Calculated properties

- tetragonal Cu2HgSiTe4(001) on top of cubic Si(100): r²SCAN+rVV10 with HSE06 band edges valence offset (film less substrate) 0.0327 eV, conduction offset (film less substrate) -0.389 eV
- Pnma Bi2S3(100) on I-42m Cu2CdSnTe4(101): r²SCAN+rVV10 with HSE06 band edges valence offset (film less substrate) -1.71 eV, conduction offset (film less substrate) -0.601 eV
- cubic Si(100) on top of rhombohedral CaPtF6(11-20): r²SCAN+rVV10 with HSE06 band edges valence offset (film less substrate) 3.47 eV, conduction offset (film less substrate) -0.0605 eV
- P-3m1 MgI2(0001) on P-3m1 SrZn2As2(0001): r²SCAN+rVV10 with HSE06 band edges valence offset (film less substrate) -2.96 eV, conduction offset (film less substrate) 0.0866 eV
- tetragonal K2MgH4(001) on top of cubic Si(110), lattice match 4: r²SCAN+rVV10 with HSE06 band edges valence offset (film less substrate) -0.0755 eV, conduction offset (film less substrate) 3.41 eV
- rhombohedral KHoS2(0001) on top of orthorhombic Rb2PtS2(011): r²SCAN+rVV10 with HSE06 band edges (remark: 4f levels left out) valence offset (film less substrate) -0.591 eV, conduction offset (film less substrate) 0.179 eV
- orthorhombic SrV2O6(001) on top of cubic BaSnO3(110): r²SCAN+rVV10 with HSE06 band edges valence offset (film less substrate) 0.114 eV, conduction offset (film less substrate) 1.74 eV
- Pnma TcP3(100) on P21/m Zn3Mo2O9(001): r²SCAN+rVV10 with HSE06 band edges valence offset (film less substrate) 2.09 eV, conduction offset (film less substrate) -1.37 eV
- cubic ZnSe2(100) on top of zinc-blende AlSb(100): r²SCAN+rVV10 with HSE06 band edges valence offset (film less substrate) -0.487 eV, conduction offset (film less substrate) -0.388 eV
- cubic RbI(110) on top of cubic Lu2O3(110): r²SCAN+rVV10 with HSE06 band edges valence offset (film less substrate) 0.110 eV, conduction offset (film less substrate) -1.00 eV
- SnSe(100) [Pnma] on top of hexagonal SrIn2P2(10-10): r²SCAN+rVV10 with HSE06 band edges valence offset (film less substrate) -1.27 eV, conduction offset (film less substrate) -1.29 eV
- M'-GdTaO4(11-1) on top of monoclinic TaON(111): r²SCAN+rVV10 with HSE06 band edges (remark: 4f levels left out) valence offset (film less substrate) -1.50 eV, conduction offset (film less substrate) 1.02 eV
- orthorhombic Sb2Se3(101) on top of rhombohedral BaTiO3(11-20), lattice match 2: r²SCAN+rVV10 with HSE06 band edges valence offset (film less substrate) 2.24 eV, conduction offset (film less substrate) -0.0849 eV
- tetragonal Cu2CdSiTe4(001) on top of rock-salt LiF(100): r²SCAN+rVV10 with HSE06 band edges valence offset (film less substrate) 4.98 eV, conduction offset (film less substrate) -5.73 eV
- hexagonal InGaO3(10-10) on top of hexagonal WSe2(0001), lattice match 2: r²SCAN+rVV10 with HSE06 band edges valence offset (film less substrate) -1.73 eV, conduction offset (film less substrate) 0.147 eV
- Fm-3m Na2S(110) on P42/mnm SnO2(100): r²SCAN+rVV10 with HSE06 band edges valence offset (film less substrate) 0.765 eV, conduction offset (film less substrate) 1.50 eV
- P-3m1 SrMg2N2(10-11) on Cmcm DyCl3(010): r²SCAN+rVV10 with HSE06 band edges (remark: 4f levels left out) valence offset (film less substrate) 3.92 eV, conduction offset (film less substrate) 2.08 eV
- β-SiB3(110) on top of orthorhombic ScAlN2(100) [wurtzite (11-20)]: r²SCAN+rVV10 with HSE06 band edges valence offset (film less substrate) 1.43 eV, conduction offset (film less substrate) -0.594 eV
- F-43m TiNiSn(100) on I4/mmm Sr2ZnN2(001): r²SCAN+rVV10 with HSE06 band edges valence offset (film less substrate) -0.0225 eV, conduction offset (film less substrate) -1.05 eV
- cubic PbTiO3(100) on top of TiO2(112) [I41/amd]: r²SCAN+rVV10 with HSE06 band edges valence offset (film less substrate) 2.83 eV, conduction offset (film less substrate) 1.95 eV
- cubic CaTe(100) on top of anti-Ruddlesden-Popper Ca4P2O(001): r²SCAN+rVV10 with HSE06 band edges valence offset (film less substrate) 0.303 eV, conduction offset (film less substrate) 0.291 eV
- rhombohedral TlErS2(0001) on top of hexagonal CdSe(11-20): r²SCAN+rVV10 with HSE06 band edges (remark: 4f levels left out) valence offset (film less substrate) 1.31 eV, conduction offset (film less substrate) 1.66 eV
- cubic PbS(100) on top of cubic ScN(100): r²SCAN+rVV10 with HSE06 band edges valence offset (film less substrate) 0.267 eV, conduction offset (film less substrate) -0.213 eV
- P21/c Ba2TiO4(10-1) on F-43m CdSe(110): r²SCAN+rVV10 with HSE06 band edges valence offset (film less substrate) -2.12 eV, conduction offset (film less substrate) 2.26 eV